Simulation summary

With ωB97M-V//r2SCAN+rVV10, we obtain for the etch step (*Si)2(*SiH)Si(OH) + H2O(g) → (*Si)2Si(OH)2 + *SiH2 (H2O breaking the Si-Si dimer bond) on Si(100)-(2×1):H with one H on each dimer atom (surface area of 1.18 nm² per cell) (remark: not checked against measurements) a ΔE_ads before reaction (negative if bound) of -0.42 eV and an energy change from the separated reactants to the product of -1.23 eV.
With RPBE//r2SCAN+rVV10, we obtain for the ligand transfer F* + SiCl3(CH3) → Cl* + SiFCl2(CH3), which hands Cl to a top Si atom (originally bonded to 3 O and 1 F) on SiO2(101) (α-cristobalite) with 4.9 F nm⁻² (surface area of 1.63 nm² per cell) (remark: not checked against measurements) a ΔE_ads before reaction (negative if bound) of 0.23 eV, an overall reaction energy, separated reactants to separated products of 0.07 eV, a reaction energy before product desorption, relative to the separated reactants of 0.24 eV and a ΔE_des of the gaseous product of -0.17 eV.